Formula; Case; Functional; Remark; Result
fluorinated monoclinic HfO2(001), with 7.6 bridging F per nm², then modified (added HF: 0.9 per nm²); recoil ejection of HfF from the surface, kick along the outward normal to the group HfF as a whole, which has 4 Hf-O and 2 Hf-F bonds to the surface and whose Hf lies 1.74 Å below the highest atom, 1.06 nm² cell at 0 K; PBEsol on r²SCAN geometries; not checked against measurements; energy cost of removing a neutral HfF group with both fragment and surface held rigid 20.27 eV
N-modified Mo(110) (3.6 N nm⁻² added to the bare surface); recoil ejection of Mo from the surface, Mo pushed directly away from the surface along its normal, 10 Mo-Mo and 1 Mo-N bonds holding it, 1.08 Å beneath the uppermost atom, 0.84 nm² cell at 0 K; r²SCAN; this method missed its lab check on differences between elements' cohesive energies; ΔE for removal of neutral Mo to infinity (all atoms frozen) 8.75 eV
Si(111), with one H on each top Si atom, then modified (added HCl: 5.2 per nm²); recoil ejection of SiHCl2 from the surface, kick along the outward normal to the group SiHCl2 as a whole, which has 1 Si-Si bond to the surface and whose Si lies 2.82 Å below the highest atom, 1.15 nm² cell at 0 K; RPBE on r²SCAN geometries; the same calculation in r2SCAN missed its lab check on differences between elements' cohesive energies; energy cost of removing a neutral SiHCl2 group with both fragment and surface held rigid 2.43 eV
O/Ge(100) at a coverage of 3.1 nm⁻² (substrate initially bare with p(2×2) buckled dimers); recoil ejection of O from the surface, outward normal impulse on the oxygen atom, bound to the surface via 2 germanium neighbors and recessed 0.13 Å from the highest atom, 1.28 nm² simulation cell at 0 K; r²SCAN+rVV10 on r²SCAN geometries; the same calculation in r2SCAN missed its lab check on differences between elements' cohesive energies; ΔE for removal of neutral O to infinity (all atoms frozen) 6.91 eV
Si0.5Ge0.5(100)-2×1 passivated with one hydrogen atom per dimer atom; recoil ejection of GeH from the surface, kick 50° from the outward normal at a random open azimuth to the group GeH as a whole, which has 2 Ge-Ge and 1 Ge-Si bonds to the surface and whose Ge lies 1.45 Å below the highest atom, 1.22 nm² cell at 0 K; RPBE on r²SCAN geometries; not checked against measurements; energy cost of removing a neutral GeH group with both fragment and surface held rigid 5.15 eV
AlN(0001) surface with NH2 on 75 % of the outermost Al atoms and NH3 on the remaining 25 %; recoil ejection of Al(NH2) from the surface, whole Al(NH2) group kicked along the outward surface normal, 3 Al–N bonds to the surface, group's Al atom 2.42 Å below the topmost atom, 1.00 nm² cell, 0 K; HSE06 on r²SCAN geometries; not checked against measurements; energy cost of removing a neutral Al(NH2) group with both fragment and surface held rigid 9.56 eV
initially bare amorphous InGaZnO4, then with 0.9 HBr per nm² added; recoil ejection of Br from the surface, Br recoil perpendicular to and away from the surface, outermost site, 2 Br–Zn surface bonds, cell area 1.16 nm², 0 K; HSE06 on r²SCAN geometries; "not checked against measurements; not converged with the k-mesh; a learned potential made the glass"; ΔE for removal of neutral Br to infinity (all atoms frozen) 4.24 eV
one-layer MoS2 with 8.6 S atoms per nm² replaced by F; recoil ejection of MoF from the surface, MoF (bridging ligands included) kicked normal to and out of the surface, 3 Mo-S, 2 Mo-F and 2 F-Mo bonds to the surface, Mo lying 1.90 Å below the top atom, 1.40 nm² lateral cell, 0 K; r²SCAN; not checked against measurements; energy cost of removing a neutral MoF group with both fragment and surface held rigid 9.60 eV